{"formula": "Nb3CrAl2C2", "sg": "P3m1", "xc": "r²SCAN", "lowest optical phonon frequency at Γ (imaginary shown as negative) [cm-1]": 89.31}
{"formula": "Ta8Au", "sg": "I4/mmm", "case": "(110) surface, 20.4 Å film", "xc": "r²SCAN+SOC", "work function [eV]": 4.81}
{"formula": "Au5Sn", "sg": "R32", "xc": "LDA", "average DOS within approximately ±0.4 eV of the Fermi level [states/eV per atom]": 0.279}
{"formula": "La₂Pt₂Y", "sg": "P4/mbm", "xc": "HSE06", "average DOS within approximately ±0.4 eV of the Fermi level [states/eV per atom]": 0.785}
{"formula": "Ca5Zn2Al", "sg": "Fmmm", "case": "neutral Zn-on-Al antisite, 32-atom cell, from the pure elements", "xc": "HSE06", "remark": "doubtful: it includes the strain energy of another functional's geometry", "defect formation energy [eV]": 0.23}
{"formula": "CdZn2S2Se", "sg": "R3m", "case": "(11-20) surface, 5.9 Å film", "xc": "GW (G0W0@PBEsol)", "calculated band-gap energy [eV]": 3.88}
{"formula": "NiO₄Te", "sg": "Imma", "case": "neutral Ni monovacancy (V_Ni), 24-atom cell", "xc": "SCAN0", "remark": "not the ground state", "calculated max. energy gap near EF [eV]": 3.126, "calculated occupied-unoccupied gap [eV]": 3.126, "total magnetization of the cell [Bohr magnetons]": 4, "maximum local spin moment [Bohr magnetons]": 1.766}
{"formula": "TiNiAl2", "sg": "Cmcm", "case": "(001) surface, 9.4 Å film", "xc": "r²SCAN", "work function [eV]": 4.05}
{"formula": "C₅MoTa₂Zr₂", "sg": "Imm2", "case": "C-site Ge (Ge_C) (site 2 of 5), 1 in 15", "xc": "HSE06", "average DOS within approximately ±0.4 eV of the Fermi level [states/eV per atom]": 0.213}
{"formula": "AgHfZr", "sg": "P4/nmm", "case": "neutral Hf monovacancy (V_Hf), 24-atom cell", "xc": "r²SCAN", "average nearest-neighbor outward relaxation at the defect site [angstrom]": -0.007, "maximum host-atom displacement [angstrom]": 0.068}
{"formula": "Pt₈V", "case": "(110) film, about 12 Å thick", "xc": "v2-sregTM", "average DOS within approximately ±0.2 eV of the Fermi level [states/eV per atom]": 1.060}
{"formula": "ordered Sc₀.₂₅In₀.₅Al₀.₂₅N", "sg": "I4̄", "xc": "PET-OMat-S (machine-learned potential)", "bulk modulus B [GPa]": 138}
{"formula": "ordered YTe₀.₅Se₀.₅", "sg": "R3m", "case": "Se-site Br (Br_Se), 1 in 7", "xc": "LDA", "remark": "doubtful: it includes the strain energy of another functional's geometry", "substitution energy E_sub [eV]": 1.63}
{"formula": "double perovskite LuNbO₆Sr₂", "xc": "HSE06", "calculated max. energy gap near EF [eV]": 4.874, "calculated occupied-unoccupied gap [eV]": 4.874}
{"formula": "AsBa₂OPZn₂(010)", "sg": "Cm", "case": "10.1 Å film", "xc": "HSE06", "EA [eV]": 2.48}
{"formula": "AlInN₆Sc₄", "sg": "P2/m", "case": "Al-site Pb (Pb_Al), 1 in 4", "xc": "HSE06", "remark": "doubtful: it includes the strain energy of another functional's geometry", "substitution energy E_sub [eV]": 6.05}
{"formula": "TaB2", "sg": "P-3m1", "case": "Al substituting for Ta, 1 in 18", "xc": "r²SCAN+SOC", "average DOS within approximately ±0.4 eV of the Fermi level [states/eV per atom]": 0.305}
{"formula": "Cu₄MnS₅(100)", "sg": "I4̄", "case": "12.1 Å film", "xc": "MACE-MPA-0 (machine-learned potential)", "specific surface energy [J m-2]": 0.39}
{"formula": "HfPd₂Te₆", "sg": "P3̄m1", "case": "Pd-site Mo (Mo_Pd), 1 in 8", "xc": "rVV10", "substitution energy E_sub [eV]": 1.03}
{"formula": "Ge₂Nb", "sg": "P6₄22", "xc": "r²SCAN+D3(BJ)-ATM", "average DOS within approximately ±0.4 eV of the Fermi level [states/eV per atom]": 0.330}
{"formula": "Mo₃Nb₄W₂", "sg": "P3̄m1", "xc": "PBEsol", "bulk modulus B [GPa]": 244}
{"formula": "Y3Al4Ge2", "sg": "P31m", "case": "Ga substituting for Ge, 1 in 6", "xc": "HSE06", "average DOS within approximately ±0.4 eV of the Fermi level [states/eV per atom]": 0.335}
{"formula": "BGe₂Mn₆", "sg": "P6̄2m", "case": "neutral Mn monovacancy (V_Mn) (14-fold site), 27-atom cell", "xc": "PBEsol+DMFT", "largest persistent d-electron local moment in the paramagnet [Bohr magnetons]": 3.074, "largest instantaneous d-electron local moment [Bohr magnetons]": 3.338}
{"formula": "INaO₃(100)", "sg": "Pnma", "case": "9.6 Å film", "xc": "HSEsol", "calculated minimum direct band gap [eV]": 5.056}